Computed values

Within harmonic transition-state theory on r2SCAN+rVV10//rev-vdW-DF2, the decomposition step of surface-bound cyclic CH2CH2CH2CH2CH2CH2 to cyclic CH2CH2CH2CH2CH2CH plus adsorbed H on Ir(100) (remark: the same calculation in rev-vdW-DF2 missed its lab check on barriers) is found to have a log10 of the forward rate constant in s⁻¹ at 200 °C of 10.1, a log10 of the forward rate constant in s⁻¹ at 300 °C of 10.5, a log10 of the forward rate constant in s⁻¹ at 400 °C of 10.8, a log10 k_b (s⁻¹ per site, unit coverages) at 300 °C of 5.7 and a log10 of the reaction probability per gas-surface collision at 300 °C of 0.0.

Within a collision-limit estimate on CCSD(T)//PBE0-D3(BJ), the gas-phase reaction PtF4 → PtF3 + F (remark: not checked against measurements; spin-orbit coupling is treated only roughly; the program warned about an electronic state) is found to have a log10 of an upper bound on the high-pressure rate constant in s⁻¹ at 200 °C of -12.0, a log10 of an upper bound on the high-pressure rate constant in s⁻¹ at 300 °C of -6.8 and a log10 of an upper bound on the high-pressure rate constant in s⁻¹ at 400 °C of -3.2.

Within DFT (PBEsol), the band of the rock of CH3 bonded to N (mixed with the antisymmetric N-C stretch of CH3 bonded to N; the 2nd highest in wavenumber of 3 such; 4 modes per cell) at the reacting site after the step Si-H* + Hf(NMe2)4 → Si-Hf(NMe2)3* + HNMe2 on 4H-SiC(0001), with one H on each top Si atom (1.0 nm² cell) (remark: not checked against measurements; the product may have lower forms; rough, from few k-points) is found to have an IR intensity per cell summed over both in-plane directions of 3.4 km/mol.

SnSe2 under ZrSSe (Se-Zr-S from the bottom), AbC CaB-stacked bilayer (sites lettered from the bottom, anions in capitals, strained to a common lattice) was studied in optB86b-vdW (remark: not checked against measurements), where its potential step (top vacuum minus bottom vacuum) equals -67.9 mV.

An ordered monolayer of the carboxylic acid C13H26O2 (R-COOH → RCOO* + ½ H2, R = dodecyl) on bare Pt(111) (4.28 molecules per nm², 2 per cell) was studied in optB88-vdW on rev-vdW-DF2 geometries (remark: not checked against measurements), where its SAM formation energy per molecule vs the unfunctionalized surface and gas-phase precursor (negative if exothermic) equals -1.69 eV.

Within r2SCAN molecular dynamics, the recoil ejection of H from the surface of InP(100)-(2×2), ending in P dimers with one H each (kick along the outward normal to the H atom, which has 1 H-P bond to the surface and is outermost, 1.39 nm² cell at 0 K) (remark: not checked against measurements) is found to have an outward kinetic energy of escaped hydrogen (estimated, 3.532 eV recoil) of 0.08 eV and an outward kinetic energy of escaped hydrogen (estimated, 5.008 eV recoil) of 1.60 eV.

the reaction SiH3N(CH3)2* → SiH2N(CH3)2* + H* on Si-terminated PtSi(011) (axes b < a < c) precovered with 6.3 Cl per nm² (1.58 nm² cell) was studied in r2SCAN+rVV10//rev-vdW-DF2 (remark: the same calculation in rev-vdW-DF2 missed its lab check on clean surfaces' barriers; it binds differently on the clean surface), where its transition-state destabilization relative to the clean surface, both energies referenced to the gas (positive = less stable) equals 1.81 eV.

As substitution for Si at the (111) TB in MnP-type NiSi (one solute atom per 1.14 nm²) was studied in r2SCAN meta-GGA (remark: not checked against measurements; the cut leaves faces that lie above the crystal's plain ones), where its change in ideal work of separation per segregant atom, Rice-Wang thermodynamic model, segregant remaining at its as-fractured site (negative if embrittling) equals -0.81 eV, its change in ideal work of separation per area, solute remaining where cleavage leaves it equals -0.11 J/m^2 and its surface binding energy of the solute with respect to a substitutional site in bulk NiSi, solute left in place on cleavage, negative for binding equals -1.12 eV.

The (V_O–Zr_Hf) defect complex in ferroelectric orthorhombic hafnium oxide (charge +1, spin 1/2, on the O site with 3 Hf at a mean 2.10 Å, about C1 symmetry, nucleus: O with 3 Hf at 2.13 to 2.27 Å and 1 Zr at 2.16 Å, 2.16 Å from the atom with the most spin) was studied in HSE06 hybrid DFT (remark: the electron may be partly the host's own), where its ¹⁷O isotropic hyperfine coupling constant equals -13.5 MHz, its anisotropic part b of the ¹⁷O hyperfine interaction (A∥ = a_iso + 2b) equals -2.12 MHz, its e²qQ/h for ¹⁷O equals -1.21 MHz, its asymmetry parameter of the electric-field-gradient (EFG) tensor equals 0.70, its Voronoi spin population of the atom equals 0.014 electrons and its integrated s spin density inside the atomic PAW sphere equals 0.002 electrons.

An O atom (neighbours Ga at 1.82 Å (which has 4 O), In at 2.12 Å (5 O), In at 2.14 Å (3 O); 3.41 Å from the defect) at an O vacancy holding one H (charge 0; as H on metal; the missing O was bonded to 2 In and 1 Ga; nearest metals Ga at 1.8 Å, In at 2.3 Å, Zn at 2.9 Å, In at 3.0 Å and Ga at 3.1 Å) in amorphous InGaZnO4 of low density (4.75 g/cm³) was studied in r2SCAN meta-GGA (remark: a learned potential made the glass; this form is never the stable one in HSE06), where its local s spin magnetization inside the PAW sphere equals 0.010 electrons and its p-projected spin density integrated over the atomic PAW sphere equals 0.053 electrons.

Within DFT (PBEsol), vacancy-compensated In-doped Pca2₁ HfO2, In on 6.25% of cation sites and vacancies on 1.56% of O sites ((001) film at 0% biaxial strain, one quasi-random Hf30In2O63 cell, lowest unconstrained path found for polarization reversal in 32 formula units) (remark: not checked against measurements; the path passes a structure below both polar states) is found to have a barrier height for polarization switching of 36.2 meV per formula unit.

Within r2SCAN on HSE06 geometries, the (La_Al–Ga_Al) defect complex in sapphire (alumina) (charge -1, spin 1/2, about C1 symmetry, nucleus: O with 3 Al at 1.79 to 1.91 Å and 1 Ga at 2.00 Å, 2.0 Å from the atom with the most spin) (remark: this charge is never the stable one) is found to have an e²qQ/h for ¹⁷O of 1.66 MHz and a Voronoi spin population of the atom of 0.099 electrons.